formula; space group; theory; formation energy per atom [eV/atom]
Cs2Ag2Cu2TaVTe8; P1; r2SCAN+rVV10; -0.5
cubic HgCd7Te8; F-43m; r2SCAN+rVV10; -0.5
YCo4B; P6/mmm; r2SCAN; -0.2
tetragonal Sn2IrO6; P4_2/mnm; HSE06; -1.3